DFT results

Fe substituting for Mo adjacent to V_S in free-standing monolayer 2H-MoS2 was studied in HSE06 (remark: a hybrid suits the metal reservoir poorly; not checked against measurements), where its formation energy when neutral (from bcc Fe, bcc Mo and α-S) equals 5.42 eV.
Within rev-vdW-DF2, NH substituting for Se in freestanding monolayer 2H-WSe2 (remark: not checked against measurements) is found to have a formation energy when neutral (from N2 gas, H2 gas and solid Se) of -0.32 eV.